Calculated properties

PtNi6 [R-3m], Pd substituting for Ni (PdNi) (site 3 of 3), doped with 16.7% palladium; DFT-PBEsol; density of states within about 0.4 eV of the Fermi level 1.477 states/eV per atom; spin polarisation near the Fermi level -62.04 %; net spin moment of the cell 3.799 μB; largest spin moment on one atom 0.755 μB
ZrPtSe4, 2D form; DFT-PBE; lattice constant a 6.497 Å; lattice constant b 7.215 Å; mean distance to the nearest neighbour 2.574 Å; height between the outermost atoms 3.343 Å; mean distance from Zr to its 6 nearest neighbours 2.692 Å